Simulation summary

When a neutral Cd vacancy (site 2 of 2) in Mg2Cd2ZnTe5 [Cm] (40-atom cell, from the pure elements) is calculated with SevenNet-l3i5 (machine-learned potential), the formation enthalpy is 1.36 eV. When a neutral missing Ta atom (next to 8 W) in Ta₄W₃Ru [Pmmm] (32-atom host supercell, chemical potentials taken from the elemental phases) is calculated with DFT (r2SCAN), the formation enthalpy is 5.52 eV.